Hf2RuRh (Fm-3m) / DFT (PBEsol) / E_f: -0.78 eV/atom